At the AM05 level, ZnMg₂Te₃ (#71) (remark: doubtful: it includes the strain energy of another functional's geometry) shows an enthalpy of formation of -0.54 eV/atom.
At the HISS level, Pb₂Rh₂U (#139) shows a calculated band gap E_g of 0.00 eV.
At the HSE06 level, Pb6S2SeTe3 (C2/m) (+0.75% biaxial strain in the (001) plane) shows a calculated band gap E_g of 1.07 eV.
According to HSE06, SnAgLiN₂ (#115) has a calculated minimum direct energy gap of 0.255 eV.
According to HSE06, Mn2Fe5Co (P4mm) has a magnetic moment of 2.63 μB per atom.
At the HSE06 level, Zn₄AuHf (#191) (-2.4% uniaxial strain along [0001]) shows a calculated band gap E_g of 0.00 eV.
According to HSE06, ordered GaSe₀.₅S₀.₅ (#10) (-1% uniaxial strain along [010]) has a calculated band gap E_g of 2.17 eV.
According to PBEsol, rock-salt CaO (Fm-3m) (+1.2% uniaxial strain along [110]) has a strain energy per atom of 1.127 meV per atom and a stress along the uniaxial loading direction (positive for tension) of 2.259 GPa.
According to PBEsol+SOC, fluorite NpO₂ has a magnetic moment of 0.89 μB per atom.
At the PBE0 level, KLiWO4 (I-4) shows a calculated minimum direct energy gap of 7.178 eV.
According to MACE-MPA-0 (machine-learned potential), NbPtSi (Imma) has a Hill shear modulus of 82.15 GPa, a Young's modulus (Voigt–Reuss–Hill average) of 218.3 GPa, a polycrystalline Poisson's ratio ν (Hill average) of 0.329, an aggregate compressional wave velocity V_P of 5.235 km/s, a shear sound speed (polycrystalline) of 2.644 km/s and a Debye temperature (elastic) of 358.7 K.
At the PBEsol level, TiSrN₂O₈ (#15) (-3.6% biaxial strain in the (100) plane, other dimensions held) shows a hole effective mass (harmonic mean over directions) of 1.455 m_e, a strain energy per atom of 24.31 meV per atom and an average in-plane stress (σ_xx + σ_yy)/2 (tensile > 0) of -9.390 GPa.
At the TM level, Al₂CdO₄ (#111) shows an enthalpy of formation of -2.38 eV/atom. Experiment gives Al2CdO4 (phase not stated) a formation enthalpy of -458.8 kcal/mol (298 K).
According to Stillinger-Weber (force field), CdHgSSe (R3m) has an atomic volume of 26.4 Å³ per atom.
According to AM05, Fe₁₁Si (#65) (no spin) has an electronic DOS in a window of about ±0.4 eV centered on the Fermi energy of 1.542 states/eV per atom.
At the LDA level, AlB₃N₄ (#8) shows a conduction-band effective mass of 0.70 m_e.